DFT results

CaNiSe2 (Cmcm) by r²SCAN → ΔHf -1.11 eV/atom
TiAgAu (I4mm) by HSE (remark: doubtful: it includes the strain energy of another functional's geometry) → ΔHf -0.21 eV/atom
LaIr2Ga2 (I4/mmm) by vdW-DF3-opt2 → ΔHf -0.72 eV/atom
Rb2CaSnO4 (P2/m) by optB88-vdW → ΔHf -2.18 eV/atom
CuAlSnS4 (I-4) by BLYP (remark: doubtful: it includes the strain energy of another functional's geometry) → ΔHf -0.64 eV/atom
Ga3Al3N2Sb4 (P3m1) by PET-MAD-S 1.6 (machine-learned potential) → ΔHf 0.08 eV/atom
Zr8AgAuIn2 (C2/m) by LAK (remark: doubtful: it includes the strain energy of another functional's geometry) → ΔHf -0.17 eV/atom
Ni2Ge2STe3 (R3m) by GGA-PBEsol → ΔHf -0.14 eV/atom
GeSn2Te2Se (C2) by r²SCAN → ΔHf -0.21 eV/atom
InGa6As7 (I-4m2) by PET-MAD-S 1.6 (machine-learned potential) → ΔHf -0.43 eV/atom
In4AsSb3 (P-4m2) by r²SCAN → ΔHf -0.26 eV/atom
CaSnZnSb2 (Cmc21) by GGA-PBEsol → ΔHf -0.36 eV/atom
InScO3 (R32) by vdW-DF (remark: doubtful: it includes the strain energy of another functional's geometry) → ΔHf -2.74 eV/atom
Na2ScSbS4 (P2/m) by MS0 → ΔHf -1.32 eV/atom
CuRhPt4Al6 (I4/mmm) by BEEF-vdW → ΔHf -0.81 eV/atom
Hf2ZrTi3Nb3Pd3 (Cmm2) by GGA-PBEsol → ΔHf -0.34 eV/atom